Simulation summary

* CdZnSnBiSbTe (P3m1), (0001) surface: r2SCAN+rVV10 surface energy σ 0.36 J m⁻²
* monoclinic Bi2Mg10Te7 (P21, no. 4), (10-2) surface: r2SCAN+rVV10 surface energy σ 0.44 J m⁻²
* tetragonal RuB4 (P42/nmc, no. 137), (111) surface: r2SCAN surface energy σ 2.28 J m⁻²
* tetragonal Cs4AgSb2Cl12 (P4/mmm, no. 123), (100) surface: r2SCAN (remark: perhaps lowered by a distortion) surface energy σ 0.15 J m⁻²
* tetragonal Ni3CdZn4 (I-42m, no. 121), (310) surface, NM calculation: r2SCAN+rVV10 (remark: perhaps lowered by a distortion) surface energy σ 0.28 J m⁻²
* monoclinic Ta3Te (P21/m, no. 11), (001) surface: r2SCAN surface energy σ 0.04 J m⁻²
* monoclinic LiFeP2O7 (P21, no. 4), (12-1) surface: r2SCAN+U (remark: may be polar) surface energy σ 0.95 J m⁻²
* orthorhombic Mn2FeBe (Imm2, no. 44), (001) surface: r2SCAN surface energy σ 2.01 J m⁻²
* Li6Ni2CuN3 (R-3), (11-20) surface: r2SCAN surface energy σ 0.51 J m⁻²
* rhombohedral V12Cu3Ga4AlN4 (R3, no. 146), (11-23) surface: PBEsol surface energy σ 2.82 J m⁻²
* tetragonal BaCdPF (P4/nmm, no. 129), (102) surface: r2SCAN surface energy σ 0.52 J m⁻²
* Mn4IrPd3 (P4mm), (112) surface: r2SCAN surface energy σ 1.70 J m⁻²